Computed values

* bare cubic TaN(100), distorted versus amorphous SiO2 with 4.1 OH per nm², initial uptake of tetrakis(ethylmethylamido)hafnium with no inhibitor, P_prec = 10 Pa: transition-state theory on optB88-vdW//r²SCAN+rVV10 (no better than guessing on published processes) (remark: r2SCAN+rVV10 missed its lab check on sticking probabilities; first steps on ideal surfaces, not a film's selectivity; one patch of a glass that a learned potential made; the slab has a lower form; this approach missed its lab check on selectivity; uptake on SiO2 may be too high; uptake on TaN(100) may be too high) log10 of the uptake rate on TaN(100) over that on SiO2 (150 °C) 0.0, log10 of the uptake rate on TaN(100) over that on SiO2 (250 °C) 0.0, log10 of the uptake rate on TaN(100) over that on SiO2 (350 °C) 0.0